Task: estimate the r2SCAN result for La6Mg2CoRu (Fm-3m).
Answer: ε′(633 nm) -5.7 and dielectric loss factor ε″ at 633 nm wavelength 14

Q: What does r2SCAN give for Ag₃ZrF₈ (No. 221)?
A: The ε′(633 nm) is 2.8 and the dielectric loss factor ε″ at 633 nm wavelength is 0.01.